Q: What does DFT-r2SCAN give for CuF6FrTl (Imma, #74)?
A: The Cu-site μ_spin magnitude (incl. SOC) is 0.76 Bohr magnetons.

Q: What does DFT-r2SCAN give for AsFeHf (Pnma, #62)?
A: The Fe-site μ_spin magnitude (incl. SOC) is 2.47 Bohr magnetons.

Q: What does r2SCAN+rVV10 give for S4Se2TaW2 (P3m1, #156)?
A: The Ta-site μ_spin magnitude (incl. SOC) is 0.34 Bohr magnetons and the total spin magnetization with SOC is 0.76 μB per formula unit.

Q: What does DFT-r2SCAN give for MnSbTi (Pnma, #62)?
A: The Ti-site μ_spin magnitude (incl. SOC) is 1.19 Bohr magnetons, the Mn-site μ_spin magnitude (incl. SOC) is 3.46 Bohr magnetons and the total spin magnetization with SOC is 2.02 μB per formula unit.

Task: estimate the r2SCAN+U result for Br6PuRbTi (C2/c, #15).
Answer: Pu-site μ_spin magnitude (incl. SOC) 4.67 Bohr magnetons, Ti-site μ_spin magnitude (incl. SOC) 1.64 Bohr magnetons and total spin magnetization with SOC 6.86 μB per formula unit

Task: estimate the DFT-r2SCAN result for O10Os2Y3 (P-1, #2).
Answer: Os-site μ_spin magnitude (incl. SOC) 0.20 Bohr magnetons and total spin magnetization with SOC 0.96 μB per formula unit

Q: What does DFT-r2SCAN give for CoGa2Ir (P4/mmm, #123)?
A: The Co-site μ_spin magnitude (incl. SOC) is 0.85 Bohr magnetons and the total spin magnetization with SOC is 0.62 μB per formula unit.

Task: estimate the DFT-r2SCAN result for AgF6Ra (R-3m, #166).
Answer: Ag-site μ_spin magnitude (incl. SOC) 0.46 Bohr magnetons and total spin magnetization with SOC 1.00 μB per formula unit

Q: What does DFT-r2SCAN give for La6Si2Bi (Immm)?
A: The La-site μ_spin magnitude (incl. SOC) is 0.18 Bohr magnetons and the total spin magnetization with SOC is 2.46 μB per formula unit.

Task: estimate the DFT-r2SCAN result for Bi6IrO12 (R-3, #148).
Answer: Ir-site μ_spin magnitude (incl. SOC) 0.90 Bohr magnetons

Q: What does DFT-r2SCAN give for BiIr2O6 (P-31m)?
A: The Ir-site μ_spin magnitude (incl. SOC) is 0.42 Bohr magnetons.

Task: estimate the r2SCAN+rVV10 result for Cl8Cu2TlZr (P-1, #2).
Answer: Cu-site μ_spin magnitude (incl. SOC) 0.33 Bohr magnetons

Q: What does r2SCAN+rVV10 give for Ca2Cl9Cs3Tl (P-3m1, #164)?
A: The Tl-site μ_spin magnitude (incl. SOC) is 0.29 Bohr magnetons.

Q: What does DFT-r2SCAN give for Ce2IrPdGe4 (Amm2)?
A: The Ce-site μ_spin magnitude (incl. SOC) is 0.91 Bohr magnetons.

Q: What does r2SCAN+rVV10 give for F6Hg3O2Ru (P-3m1, #164)?
A: The Ru-site μ_spin magnitude (incl. SOC) is 1.17 Bohr magnetons.

Q: What does DFT-r2SCAN give for AgCrSe4Sn (Imma, #74)?
A: The Cr-site μ_spin magnitude (incl. SOC) is 2.92 Bohr magnetons.